DFT results

At the r2SCAN+rVV10 level, the (0001) surface plane of Mg2SrAs2 (space group No. 164) (Mg-terminated, with As beneath) shows an out-of-plane displacement of outer magnesium atoms (positive away from the slab centre) of -0.15 Å.
At the r2SCAN+rVV10 level, the (010) surface of VO(S2O7)(SO4) (space group P-1) (ending in O over 4 O) shows an out-of-plane displacement of outer oxygen atoms (positive away from the slab centre) of -0.17 Å.